First-principles data

Q: What does PET-OMat-S (machine-learned potential) give for intermetallic LaAg4Ga2 (I4/mmm)?
A: The formation energy is -0.21 eV/atom.

Task: estimate the BEEF-vdW result for intermetallic CaLaPd (Cmcm).
Answer: formation energy -0.54 eV/atom

Task: estimate the LDA result for AuAlSe2 (gold aluminum selenide) (I-42d) (remark: doubtful: it includes the strain energy of another functional's geometry).
Answer: formation energy -0.42 eV/atom

Q: What does MS1 give for intermetallic Pt5Au (P4/mmm)?
A: The formation energy is 0.03 eV/atom.

Task: estimate the BEEF-vdW result for TaNb2Mo2Rh (I4mm).
Answer: formation energy -0.24 eV/atom

Q: What does LDA give for MgGa2Te4 (P-42m)?
A: The formation energy is -0.41 eV/atom.

Q: What does PBEsol give for CaAgAsO4 (Cmcm)?
A: The formation energy is -1.69 eV/atom.

Task: estimate the SevenNet-0 (machine-learned potential) result for SnTi3C2Ge2 (Pmm2) (remark: doubtful: it relaxed to a cell whose proportions differ from the given one's by over 8%).
Answer: formation energy 0.07 eV/atom